H abstraction from CH₃CH₂OH* to give CH₃CH₂O* and H* on Mo(110) bearing 1.7 PhEt per nm², 1.75 nm² cell, PhEt: ethylbenzene
functional: harmonic transition-state theory on optB88-vdW//rev-vdW-DF2
remark: the same calculation in rev-vdW-DF2 missed its lab check on clean surfaces' barriers; the search may have missed a lower arrangement of the layer
log10 of the forward rate constant in s⁻¹ at 200 °C: 12.1
log10 of the forward rate constant in s⁻¹ at 300 °C: 12.2
log10 of the forward rate constant in s⁻¹ at 400 °C: 12.2
log10 of the reverse rate coefficient in s⁻¹ per surface site at 300 °C, for unit coverages of the reacting species: -2.1

HCHO* → CH₂* + O* on EtCp-precovered Rh(111) (1.9 EtCp/nm²), cell cross-section 1.57 nm^2
functional: harmonic transition-state theory on rev-vdW-DF2
remark: this method missed its lab check on clean surfaces' barriers
log10 of the forward rate constant in s⁻¹ at 200 °C: 2.4
log10 of the forward rate constant in s⁻¹ at 300 °C: 4.3
log10 of the forward rate constant in s⁻¹ at 400 °C: 5.6
log10 of the reverse rate coefficient in s⁻¹ per surface site at 300 °C, for unit coverages of the reacting species: 1.8